Crystal & Case & Functional & Remark & Result \\
\hline
one hydrogen atom on free-standing single-layer hexagonal BN containing a single nitrogen vacancy & relaxed defect has inequivalent sides, one taken as the top & rev-vdW-DF2 on r2SCAN+rVV10 geometries & r2SCAN+rVV10 missed the one such barrier measured; only between two bound sites, not for getting free; leaving the opening costs more; partly strain, at r2SCAN+rVV10's lattice constant & barrier to pass through the sheet from where it lands (from above) 1.90 eV; barrier to pass through the sheet from where it lands (from below) 1.90 eV \\
free-standing monolayer 1T-PtSe$_2$ with one Pt vacancy and one adsorbed Sn atom & - & RPBE on r2SCAN+rVV10 geometries & not checked against measurements; may not be converged; the atom pulls one of the sheet's from its place; a trap on the path costs more to leave; from below, a trap on the path costs more to leave; assumes that the spin changes freely; leaving the opening costs more & barrier to pass through the sheet from where it lands (from above) 1.37 eV; barrier to pass through the sheet from where it lands (from below) 1.16 eV \\
one Re atom on free-standing monolayer 1H-MoTe2 with one Mo vacancy & - & HSE06+rVV10 on r2SCAN+rVV10 geometries & not checked against measurements; a trap on the path costs more to leave; leaving the opening costs more & barrier to pass through the sheet from where it lands 0.67 eV \\
one Zr atom on free-standing monolayer 1T-ZrS2 with one S vacancy in the upper face & - & HSE06+rVV10 on r2SCAN+rVV10 geometries & not checked against measurements; a trap on the path costs more to leave & barrier to pass through the sheet from where it lands (from above) 1.34 eV; barrier to pass through the sheet from where it lands (from below) 2.18 eV \\